Computed values

compound  symmetry  case  functional  remark  result
non-crystalline HfO2 on top of a single WS2 monolayer  -  Hf atom (bonded to 5 O at 2.00 to 2.29 Å and 1 Hf at 3.79 Å; 2.0 Å from the defect's centre; 5.5 Å into the amorphous HfO2 from the interface) at an O vacancy (charge 0; 4.2 Å into the amorphous HfO2 from the interface) in a stack  HSE06 ΔSCF on HSE06+D3(BJ) geometries  atoms' shifts narrowly missed their lab check; one small model of the interface; the frozen core made Hf's shifts 21% too large in test molecules  Hf 4f core-level shift (CLS) referenced to the same atom in the defect-free cell -0.51 eV
ordered Hf0.5Zr0.5O2  No. 7  La–H defect pair (La_Zr–H_i), polar orthorhombic phase, Hf and Zr in alternate (001) planes, charge 0, atom: Hf with 7 O at 2.02 to 2.29 Å, 3.8 Å from the defect  PBEsol ΔSCF on r²SCAN geometries  such values missed their lab check, which had only other elements; the frozen core may make Hf's shifts 10 to 20% too large  ΔBE(Hf 4f) vs. defect-free bulk -0.15 eV
all-amorphous HfO2-on-Al2O3 stack  -  Hf atom (bonded to 1 H at 1.90 Å and 7 O at 2.00 to 2.73 Å; bonded to the added H; 1.1 Å into the amorphous HfO2 from the interface) at interstitial H (charge -1; 0.2 Å into the amorphous HfO2 from the interface) in a stack  PBEsol ΔSCF on HSE06 geometries  atoms' shifts narrowly missed their lab check; one small model of the interface; includes a wider rearrangement of the stack; the frozen core made Hf's shifts 21% too large in test molecules  Hf 4f core-level shift (CLS) referenced to the same atom in the defect-free cell -0.58 eV; initial-state part of the defect-induced Hf 4f BE shift (same atom, with vs. without the defect) -0.53 eV; contribution of final-state screening to the hafnium 4f XPS shift compared with the same atom without the defect -0.05 eV
HfO2 on Si(001)  -  Hf atom (bonded to 5 O at 1.96 to 2.15 Å; 3.7 Å from the defect's centre; 2.3 Å into the amorphous HfO2 from the interface) at a Si vacancy (charge 0; 0.4 Å into the Si from the interface) in a stack  HSE06 ΔSCF  atoms' shifts narrowly missed their lab check; one small model of the interface; the frozen core made Hf's shifts 21% too large in test molecules  Hf 4f BE shift (reference: mean peak position inside the amorphous HfO2, defect absent) 0.28 eV
monoclinic HfO2(001) on amorphous SiO2  -  Hf atom (bonded to 4 O at 1.95 to 2.24 Å and 1 Hf at 3.16 Å; 1.7 Å from the defect's centre; 1.0 Å into the monoclinic HfO2 from the interface) at an O vacancy (charge -1; spin moment 1 μB; 0.8 Å into the monoclinic HfO2 from the interface) in a stack  HSE06 ΔSCF  atoms' shifts narrowly missed their lab check; one small model of the interface; the mean of any spin-split line; includes a move of the unpaired electrons, which photoemission may not show; the frozen core made Hf's shifts 21% too large in test molecules  ΔE_B(Hf 4f) relative to the average inside defect-free monoclinic HfO2 -1.61 eV
monoclinic hafnia  -  In–S defect pair (In_Hf–S_O), charge -1, on the O site with 3 Hf at 2.04 to 2.14 Å, atom: Hf with 6 O at 2.04 to 2.27 Å and 1 S at 2.53 Å, 2.5 Å from the defect  r²SCAN ΔSCF  such values missed their lab check, which had only other elements; the frozen core may make Hf's shifts 10 to 20% too large  ΔBE(Hf 4f) vs. defect-free bulk -0.34 eV; initial-state Hf 4f binding-energy shift with respect to the pristine crystal -0.19 eV; core-hole screening component of the hafnium 4f XPS chemical shift vs. the defect-free crystal -0.15 eV
hexagonal lanthana  -  Hf–vacancy defect pair (Hf_La–V_O), charge +1, on the O site with 6 La at 2.73 Å, atom: Hf with 5 O at 2.04 to 2.20 Å, part of the defect  r²SCAN ΔSCF  such values missed their lab check, which had only other elements; the frozen core may make Hf's shifts 10 to 20% too large; less sure, as charge may have moved towards the hole  ΔE_B(Hf 4f) relative to Hf_La (q = +1) -0.53 eV; final-state screening term in ΔE_B(Hf 4f) relative to Hf_La(q = +1) -0.53 eV
monoclinic zirconium dioxide  No. 14  Hf–Y defect pair (Hf_Zr–Y_Zr), charge -1, atom: Hf with 7 O at 2.06 to 2.23 Å, part of the defect  r²SCAN ΔSCF  such values missed their lab check, which had only other elements; the frozen core may make Hf's shifts 10 to 20% too large  ΔE_B(Hf 4f) relative to Hf_Zr (q = 0) -0.17 eV; initial-state contribution to the Hf 4f core-level shift relative to substitutional Hf on the Zr site in charge state 0 -0.17 eV; final-state screening term in ΔE_B(Hf 4f) relative to Hf_Zr(q = 0) 0.00 eV
amorphous Hf0.5Zr0.5O2 on amorphous SiO2  -  Hf atom (bonded to 5 O at 1.96 to 2.32 Å and 1 Zr at 3.63 Å; 2.1 Å from the defect's centre; 0.9 Å into the amorphous Hf0.5Zr0.5O2 from the interface) at an O vacancy (charge 0; 2.7 Å into the amorphous Hf0.5Zr0.5O2 from the interface) in a stack  PBEsol ΔSCF on HSE06 geometries  atoms' shifts narrowly missed their lab check; one small model of the interface; the frozen core made Hf's shifts 21% too large in test molecules  Hf 4f core-level shift (CLS) referenced to the same atom in the defect-free cell -0.63 eV; initial-state part of the defect-induced Hf 4f BE shift (same atom, with vs. without the defect) -0.11 eV; contribution of final-state screening to the hafnium 4f XPS shift compared with the same atom without the defect -0.52 eV
all-amorphous HfO2-on-InGa3Zn2O8 stack  -  Hf atom (bonded to 6 O at 2.02 to 2.32 Å and 2 F at 2.14 to 2.50 Å; bonded to the added F; 0.2 Å into the amorphous HfO2 from the interface) at an O vacancy with added 2 F (charge 0; 0.2 Å into the amorphous HfO2 from the interface) in a stack  HSE06 ΔSCF  atoms' shifts narrowly missed their lab check; one small model of the interface; includes a wider rearrangement of the stack; a lower structure may be missing; the frozen core made Hf's shifts 21% too large in test molecules  Hf 4f core-level shift (CLS) referenced to the same atom in the defect-free cell 0.49 eV
α-aluminum oxide  -  Ga–Hf defect pair (Ga_Al–Hf_Al), charge +1, atom: Hf with 6 O at 1.98 to 2.11 Å, part of the defect  PBEsol ΔSCF on r²SCAN geometries  such values missed their lab check, which had only other elements; the frozen core may make Hf's shifts 10 to 20% too large  ΔE_B(Hf 4f) relative to Hf_Al (q = +1) -0.05 eV